DFT results

H|Si1Ge1|H at −0.7% strain with 12×10¹² electrons per cm²
functional: our DFT code (LDA, charged gate)
Stark shift of the gap: -55 meV
capacitance-equivalent thickness: 1.64 nm

H|Si3|NC at +1.5% strain with 12×10¹² electrons per cm²
functional: VASP (PBE, rigid bands)
Stark shift of the gap: -41 meV
gate voltage: 1.76 V
capacitance-equivalent thickness: 1.75 nm